{"formula": "monoclinic iron(III) phosphate", "xc": "r2SCAN+U", "lowest optical vibration [cm⁻¹]": 91}
{"formula": "α-gadolinium molybdate", "xc": "r2SCAN+U+rVV10", "lowest optical vibration [cm⁻¹]": 47}
{"formula": "Ca2Mo3O8", "sg": "P-1", "xc": "r2SCAN+U", "lowest optical vibration [cm⁻¹]": 131}
{"formula": "SrCaMnTiO6", "sg": "Pma2", "xc": "r2SCAN+U", "lowest optical vibration [cm⁻¹]": -89}
{"formula": "CaFe3Ti4O12", "sg": "Im-3", "xc": "r2SCAN+U", "lowest optical vibration [cm⁻¹]": -39}
{"formula": "LuWO4", "sg": "P2/c", "xc": "r2SCAN+U", "lowest optical vibration [cm⁻¹]": 105}
{"formula": "Ba2MnTiO5", "sg": "Ima2", "xc": "r2SCAN+U", "lowest optical vibration [cm⁻¹]": 86}
{"formula": "Ba2V3O9", "sg": "P2_1", "xc": "r2SCAN+U", "lowest optical vibration [cm⁻¹]": 45}
{"formula": "LuV2O6", "sg": "P-1", "xc": "r2SCAN+U", "lowest optical vibration [cm⁻¹]": 80}
{"formula": "Cu3TiO4", "sg": "P2/m", "xc": "r2SCAN+U", "lowest optical vibration [cm⁻¹]": 22}
{"formula": "α-Ga2O3", "sg": "R-3c", "xc": "r2SCAN", "lowest optical vibration [cm⁻¹]": 158, "width of negative permittivity between 770 and 1250 cm⁻¹ [cm⁻¹]": 0}
{"formula": "Li3Ta4O12", "sg": "P1", "xc": "r2SCAN", "lowest optical vibration [cm⁻¹]": 97}
{"formula": "Ca2NiWO6", "sg": "P2_1/c", "xc": "r2SCAN+U", "lowest optical vibration [cm⁻¹]": 88}
{"formula": "Bi3SbTe6", "sg": "R3m", "xc": "r2SCAN+rVV10", "lowest optical vibration [cm⁻¹]": 15, "highest vibration at Γ, with the longitudinal shift [cm⁻¹]": 164}
{"formula": "Gd5C2Cl9", "sg": "P2_1/c", "xc": "r2SCAN", "lowest optical vibration [cm⁻¹]": 22}
{"formula": "Co2FeO4 (iron cobaltite)", "sg": "Imma", "xc": "r2SCAN+U", "lowest optical vibration [cm⁻¹]": 157}